Calculated properties

Task: estimate the r²SCAN result for GaN (space group P63mc) doped with 2.7×10²¹ cm⁻³ Bi (6.25% of the N sublattice) (neutral impurities periodically arranged on sites of 3m symmetry, cell dimensions from r2SCAN for the undoped crystal) (remark: not checked against measurements).
Answer: mean nearest-neighbor distance of Bi 2.352 Å, shortest nearest-neighbor distance of Bi 2.344 Å, longest nearest-neighbor distance of Bi 2.377 Å, displacement of Bi from the lattice site 0.28 Å and mean nearest-neighbor distance of the replaced atom in the undoped host 1.948 Å